{"compound": "CsLaMo₂O₈", "space_group": "P3̄m1", "method": "r²SCAN", "mean Bader basin volume (Cs) [Å³]": 37.2, "mean Bader basin volume (La) [Å³]": 19.8, "mean Bader basin volume (Mo) [Å³]": 11.7, "mean Bader basin volume (O) [Å³]": 20.5}
{"compound": "La₂IrGa₁₀", "space_group": "I4/mmm", "method": "r²SCAN", "interband ε2 (0.5 eV)": 93, "interband ε2 (0.75 eV)": 59, "interband ε2 (1 eV)": 29, "interband ε2 (1.25 eV)": 27, "interband ε2 (1.5 eV)": 27, "interband ε2 (2 eV)": 29}
{"compound": "Ba₃CaRu₂O₉", "space_group": "P6₃/mmc", "method": "r²SCAN", "mean Bader basin volume (Ba) [Å³]": 23.2, "mean Bader basin volume (Ca) [Å³]": 10.5, "mean Bader basin volume (Ru) [Å³]": 9.6, "mean Bader basin volume (O) [Å³]": 13.4}
{"compound": "La₂Rh₄Ge₃As", "space_group": "P4̄m2", "method": "r²SCAN", "mean Bader basin volume (La) [Å³]": 20.7, "mean Bader basin volume (Rh) [Å³]": 19.5, "mean Bader basin volume (Ge) [Å³]": 16.4, "mean Bader basin volume (As) [Å³]": 17.4}